First-principles data

Formula; Space group; System; Theory; Result
MgZnSeTe; #160; bismuth substitutional on selenium, substitution level 1/16; r²SCAN+D3(BJ)-ATM; "calculated largest Eg near the Fermi energy 1.385 eV; calculated HOMO-LUMO energy gap ΔEHL 0.464 eV"
RhPtAl2; #123; -; r2SCAN; Debye temperature (elastic) 421.2 K